Computed values

Bi3SbS3Te3 in Cm, point defect As_S (next to 3 Bi), 1 in 9 by rVV10 → unit cell dimension a 7.509 Å, b-axis lattice constant 4.297 Å, unit-cell parameter c 19.38 Å, average distance from the impurity site to the 3 nearest atoms 2.749 Å, volume change per atom 1.243 %
CuPtSb in F-43m by BLYP → DOS within ~0.2 eV of EF 0.468 states/eV per atom, Fermi velocity averaged over the Fermi surface 8.595 10⁵ m/s
SrMg2In9 in P4/mmm, point defect Li_Mg, 1 in 8 by HSE06 → DOS within ~0.4 eV of EF 0.372 states/eV per atom
Nb5Te4 in I4/m, point defect Ni_Nb (7-fold site), 1 in 15 by r2SCAN → substitutional energy 0.22 eV